Calculated properties

r²SCAN run on AlInLaZn₂ in No. 119 finished: modulus of the zinc nuclear quadrupole coupling e²Qq/h = 3.15 MHz, highest ν_NQR(Zn) = 0.905 MHz, zz component of the In electric-field-gradient tensor in its principal axis system = -9.86 ×10²¹ V/m², EFG asymmetry (In) = 0.00, modulus of the indium nuclear quadrupole coupling e²Qq/h = 184 MHz, highest ν_NQR(In) = 30.7 MHz
r²SCAN run on EuLaP₄Pd₄ in No. 123 finished: modulus of the europium nuclear quadrupole coupling e²Qq/h = 61.2 MHz, highest ν_NQR(Eu) = 18.3 MHz
r2SCAN+rVV10 run on K2CuVTe4 in Fddd finished: modulus of the copper nuclear quadrupole coupling e²Qq/h = 4.37 MHz, highest ν_NQR(Cu) = 2.26 MHz, zz component of the V electric-field-gradient tensor in its principal axis system = 0.90 ×10²¹ V/m², EFG asymmetry (V) = 0.50, modulus of the vanadium nuclear quadrupole coupling e²Qq/h = 1.13 MHz, highest ν_NQR(V) = 0.237 MHz
r2SCAN+rVV10 run on I₇KNa₂Sn₂ in No. 44 finished: modulus of the sodium nuclear quadrupole coupling e²Qq/h = 0.199 MHz, highest ν_NQR(Na) = 0.100 MHz, zz component of the Sn electric-field-gradient tensor in its principal axis system = 1.78 ×10²¹ V/m², EFG asymmetry (Sn) = 0.99
r²SCAN run on Sr3PdIn3Ge2 in P-62m finished: modulus of the indium nuclear quadrupole coupling e²Qq/h = 184 MHz, highest ν_NQR(In) = 30.5 MHz, zz component of the Ge electric-field-gradient tensor in its principal axis system = -17.3 ×10²¹ V/m², EFG asymmetry (Ge) = 0.00, modulus of the germanium nuclear quadrupole coupling e²Qq/h = 81.8 MHz, highest ν_NQR(Ge) = 13.6 MHz
r²SCAN run on Ca2Ni3Ga4 in Fmmm finished: modulus of the gallium nuclear quadrupole coupling e²Qq/h = 23.4 MHz, highest ν_NQR(Ga) = 11.7 MHz
r²SCAN run on EuO₆Ta₂ in No. 62 finished: modulus of the tantalum nuclear quadrupole coupling e²Qq/h = 861 MHz, highest ν_NQR(Ta) = 180 MHz
r²SCAN run on BaIn2Si3O10 in P21/m finished: modulus of the indium nuclear quadrupole coupling e²Qq/h = 123 MHz, highest ν_NQR(In) = 19.6 MHz